| Formula | Symmetry | Functional | Result |
|---|---|---|---|
| FeRh2B | Pnma | r²SCAN | ρλ along the worst axis 26.4 ×10⁻¹⁶ Ω m²; degree of transport spin polarisation 44 % |
| C13H22N2O | P-1 | r²SCAN+rVV10 | stiffness coefficient c11 20.5 GPa; stiffness coefficient c12 5.5 GPa; stiffness coefficient c13 4.2 GPa; stiffness coefficient c22 22.8 GPa; stiffness coefficient c23 4.7 GPa; stiffness coefficient c33 39.3 GPa |
| CdF2·H2O | Cmc21 | HSE06 | calculated E_g 5.3 eV |
| Tb4Ni11In20 | C2/m | r²SCAN | 5p-projected electron count per In site in the occupied bands 2.2; centre of gravity of the occupied In 5p states with respect to the Fermi energy -3.35 eV |
| Ba2MgAu3 | Fmmm | r²SCAN | total DOS at the Fermi energy calculated with SOC 0.66 per eV per atom |
| CaNi(SO4)2 | C2/m | r²SCAN+U | mean combined spin moment of each Ni atom and the polarization it induces 2 μB |
| NbPt8Ga2 | C2/m | r²SCAN | Bader volume averaged over Nb sites 11.6 Å³; Bader volume averaged over Pt sites 17.1 Å³; Bader volume averaged over Ga sites 10.2 Å³ |
| Y2PtAu3Ga4 | P-4m2 | r²SCAN | closest Au–Ga contact distance 2.47 Å; closest Pt–Ga contact distance 2.53 Å; closest Y–Ga contact distance 3.25 Å |